{"compound": "cubic WN", "space_group": "Pm-3m", "system": "S_i center, kick-out configuration with S on the N site, in equilibrium with 1 bar S2, provided no compound precipitates", "method": "r²SCAN+rVV10 on rescaled r²SCAN geometries", "remark": "not checked against measurements; the lowest interstitial has a host atom off its site, which may take a high barrier to reach; in the undisturbed crystal it would dissolve less, bind to vacancies more strongly and perhaps move faster", "common logarithm of the equilibrium S-to-host atom ratio in solid solution at 100 °C": -32.7, "common logarithm of the equilibrium S-to-host atom ratio in solid solution at 400 °C": -20.2, "common logarithm of the equilibrium S-to-host atom ratio in solid solution at 800 °C": -14.4}